First-principles data

| crystal | symmetry | functional | remark | cell volume per atom [Å³/atom] |
|---|---|---|---|---|
| orthorhombic Nb3Mo | Fmmm | r2SCAN meta-GGA | - | 17.3 |
| monoclinic ZrIrNi | P21/m | r²SCAN+rVV10 | - | 15.7 |
| tetragonal TiNi4Al5 | P4/mmm | MACE-MPA-0 (machine-learned potential) | - | 12.8 |
| cubic LaYAgCu | F-43m | PET-OMAD-S (machine-learned potential) | - | 23.5 |
| trigonal Ti2NbAl3 | P-3m1 | r2SCAN meta-GGA | - | 16.3 |
| Y3ScIr4 | P4/mmm | PET-OMat-S (machine-learned potential) | - | 19.3 |
| cubic TiMn3Co4 | Im-3m | DFT (PBEsol) | - | 11.5 |
| orthorhombic Ag4Au4Sn | Imm2 | HSE06 hybrid DFT | - | 18.2 |
| monoclinic Pd2Au2Ag3 | C2/m | EAM (force field) | - | 16.1 |
| monoclinic Pt2AgAuGa4 | Pm | HSE06 hybrid DFT | - | 16.8 |
| triclinic FeTaNbS6 | P1 | PET-OMat-S+D3(BJ) (machine-learned potential) | - | 17.4 |
| ZrInSn2 | P4/mmm | r2SCAN meta-GGA | - | 23.8 |
| monoclinic ordered LiSr0.5Ca0.5MgSiN3 | C2 | r2SCAN meta-GGA | - | 12.0 |
| rhombohedral ordered Sn1.5Si0.5S3 | R3 | DFT-LDA | - | 22.2 |
| Zn3SSe2 | Cc | DFT (PBEsol) | - | 21.2 |
| rhombohedral ordered Mo0.5W1.5O3 | R3 | r2SCAN meta-GGA | - | 10.6 |
| CdN6 | C2 | r2SCAN meta-GGA | - | 14.1 |
| orthorhombic LaAg4 | Cmcm | r2SCAN meta-GGA | - | 22.8 |
| monoclinic ordered Mg0.5Zn0.5Si0.5Ge0.5O3 | Cm | MACE-MPA-0 (machine-learned potential) | - | 9.1 |
| Ta5Nb3N6 | C2/m | DFT (PBEsol) | - | 11.6 |
| tetragonal CrCo5Al4 | P4/mmm | PET-OMat-S (machine-learned potential) | - | 11.6 |
| tetragonal Ti5Ru4Al | P4/mmm | PET-MAD-S 1.6 (machine-learned potential) | - | 14.8 |
| V2FePt6 | P-62m | DFT (PBEsol) | not the ground state | 14.1 |
| orthorhombic ordered Hf0.5Ti0.5NbO4 | Cmm2 | MACE-MPA-0 (machine-learned potential) | - | 12.1 |